unmodified rhodium (111), ordered monolayer of the phosphonic acid C11H23O3P (R-PO(OH)2 → RPO3H* + ½ H2, R = undec-10-enyl), 3.22 molecules/nm², 1 per cell
functional: optB88-vdW on rev-vdW-DF2 geometries
remark: not checked against measurements; noisy by about 0.05 eV
work function of the uncoated surface: 5.47 eV

substitutional Sc on one Al site 5.7 Å below the Al-terminated NiAl(100) surface
functional: BEEF-vdW on rescaled rev-vdW-DF2 geometries
remark: the same calculation in rev-vdW-DF2 missed its lab check on pure metals; the clean slab may be magnetic
substitution energy (Sc taken from solid Sc, Al returned to solid Al): 0.56 eV

clean Si₀.₅Ge₀.₅(100)-p(2×2) with asymmetric dimers after uptake of 1.6 H/nm², periodic surface cell, 1.23 nm² in area
functional: r²SCAN+rVV10
remark: one random arrangement of the alloy
mean Bader charge before the modification (surface Si bonded to 1 H of the added atoms): 0.02 e
mean Bader charge after the modification (surface Si bonded to 1 H of the added atoms): 0.83 e
mean length of the intact back bonds to Ge, Si before the modification (surface Si bonded to 1 H of the added atoms): 2.379 Å
mean length of the intact back bonds to Ge, Si after the modification (surface Si bonded to 1 H of the added atoms): 2.398 Å

hafnium zirconate in Pc, no. 7, carbon substituting for oxygen neighboring magnesium substituting for hafnium, polar orthorhombic phase, Hf and Zr in alternate (001) planes, charge -1, spin 1/2, on the O site with 2 Hf and 1 Zr at a mean 2.11 Å, about C1 symmetry, nucleus: Mg with 6 O at 1.96 to 2.44 Å and 1 C at 2.33 Å, part of the defect, 2.33 Å from the atom with the most spin
functional: DD-PBE0 on HSE06 geometries
remark: the isotropic part lacks core polarization
isotropic ²⁵Mg hyperfine coupling a: 2.40 MHz
axial ²⁵Mg hyperfine coupling b (A∥ = a + 2b): -0.46 MHz

N-terminated ε-TaN(101̄1) surface with one N atom 4.8 Å below it replaced by Cu
functional: r²SCAN+rVV10 on rescaled rev-vdW-DF2 geometries
remark: the same calculation in rev-vdW-DF2 missed its lab check on pure metals
substitution energy (Cu taken from solid Cu, N returned to gaseous NH3 minus 3/2 H2): 6.99 eV

non-crystalline In-Zn oxide of metal composition In:Zn = 2:1, O atom (bonded to 3 In and 1 Zn; 3.34 Å from the defect) at an O vacancy holding two H (charge +2; as one H on metal and a hydroxyl; the missing O was bonded to 4 In; nearest metals In at 2.1 Å, In at 2.3 Å, In at 2.3 Å, In at 2.7 Å and Zn at 3.7 Å)
functional: HSE06 on r²SCAN geometries
remark: such values missed their lab check; a learned potential made the glass
quadrupole coupling C_Q of ¹⁷O: 3.48 MHz

beta-Ga2O3 in C2/m, Be on Ga's site next to Sn on Ga's site, charge +1, spin 1/2, on the Ga site with 4 O at a mean 1.84 Å and the Ga site with 6 O at a mean 2.00 Å, about Cs symmetry, nucleus: Ga with 4 O at 1.83 to 1.88 Å, 3.36 Å from the atom with the most spin, mean of 2 alike
functional: HSE06
quadrupole coupling eQVzz/h of ⁶⁹Ga: 21.2 MHz
field-gradient asymmetry η: 0.25
net spin on the atom (in its Voronoi cell): 0.000 electrons

amorphous In-Ga-Zn oxide (In:Ga:Zn = 2:3:1), In atom (bonded to 4 O and 1 H; to 5 O without the defect; 1.88 Å from the defect) at interstitial H (charge -1; as H on metal; nearest metals Ga at 1.7 Å, In at 1.9 Å, Ga at 2.8 Å, Ga at 3.0 Å and Ga at 3.0 Å)
functional: HSE06 on r²SCAN geometries
remark: such values missed their lab check, which had only other elements; a learned potential made the glass; usually not the lowest form at this charge
quadrupole coupling C_Q of ¹¹⁵In: 248 MHz

wurtzite aluminium nitride in P6₃mc, no. 186, gallium substituting for aluminum neighboring an aluminum vacancy, overall spin moment 2 μB when the defect charge is +1, 3 μB when it is 0
functional: HSE06
remark: may be a broken-symmetry spin state; such values missed their lab check
relaxation energy (charge +1, from the geometry of charge 0): 0.45 eV
Huang Rhys factor (charge +1, from the geometry of charge 0): 6.8
effective phonon energy (charge +1, along the +1/0 configuration coordinate): 49 meV
relaxation energy (charge 0, from the geometry of charge +1): 0.44 eV
Huang Rhys factor (charge 0, from the geometry of charge +1): 6.8
effective phonon energy (charge 0, along the +1/0 configuration coordinate): 49 meV

SiH2Cl2 adsorbed on Si-terminated PtSi(011) (axes b < a < c) precovered with 4.4 PF3 per nm², slab area 1.58 × 10⁻¹⁴ cm² per cell
functional: rev-vdW-DF2
remark: the layer has a lower arrangement that the search missed; the search may have missed a lower arrangement of the layer
Cl-Si bond length within the adsorbate: 2.06 Å
Si-H bond length within the adsorbate: 1.48 Å

interstitial O near the GeO₂/Ge(001) interface, 0.6 Å from interface 1 in a-GeO₂, bonded to 2 Ge for q = 0 and to 2 Ge for q = -2
functional: HSE06
remark: one site in one model; one charge is only metastable; the defect moves or rebonds away from this site; this method missed its lab check
transition level above valence band of Ge (0/-2): 1.08 eV
transition level below conduction band of Ge (0/-2): -0.41 eV
transition level above valence band of amorphous GeO2 (0/-2): 4.61 eV
transition level below conduction band of amorphous GeO2 (0/-2): 0.57 eV

A-lanthanum(III) oxide, manganese substituting for lanthanum, charge +2, spin 1, about C3v symmetry, nucleus: O with 6 La at 2.46 to 2.86 Å, 5.83 Å from the atom with the most spin, mean of 3 alike
functional: PBEsol on HSE06 geometries
isotropic ¹⁷O hyperfine coupling a: -0.58 MHz
axial ¹⁷O hyperfine coupling b (A∥ = a + 2b): -0.32 MHz
quadrupole coupling eQVzz/h of ¹⁷O: 0.67 MHz
net spin on the atom (in its Voronoi cell): 0.004 electrons

ligand-dissociation step W(cyclo[CCHCHCHCHCH])(C₆H₆)* ⟶ W(C₆H₆)* + cyclo[CCHCHCHCHCH]* at the W(110) surface
functional: rev-vdW-DF2
remark: this method missed its lab check; an adsorbate's ring lies on the surface, and has nearly left its metal
activation barrier from the adsorbed reactant: 0.99 eV

16-formula-unit cell of α-PbO₂-phase TiO₂ containing 1 Sc and 1 Sb in place of Ti atoms, lowest-energy configuration found, zero stress
functional: r²SCAN+rVV10
remark: this method missed its lab check; these methods wrongly put other TiO2 phases below rutile; the α-PbO2-type cell's phonons weren't tested
energy relative to the rutile phase: -25.8 meV per formula unit

CdTe (F-43m) with Cl on 3.12% of the Te sites (4.5×10²⁰ cm⁻³), periodic array of neutral dopants, at the undoped r2SCAN+rVV10 lattice, no spin-orbit coupling
functional: TASK on r²SCAN geometries
remark: not checked against measurements
band velocity relative to the undoped band's (corrected for the array's band folding, at the Fermi surface): 0.97
spectral weight kept by the unfolded band (at the Fermi surface): 82 %
share of the band on Cl (at the Fermi surface): 2.6 %
share of the band on the replaced atom before doping (at the Fermi surface): 1.5 %

GaF3(01-12) at its fivefold site, ligand transfer F* + BCl3 → Cl* + BFCl2, which hands Cl to a top Ga atom (originally bonded to 5 F; already with 2 Cl in place of as many F), 2.01 nm² cell
functional: rev-vdW-DF2//r²SCAN+rVV10
remark: r2SCAN+rVV10 missed its lab check on barriers; a higher saddle may lie on the way; other bonds change too; the saddle covers only a later part of the step
transition-state energy (relative to the separated reactants): 0.74 eV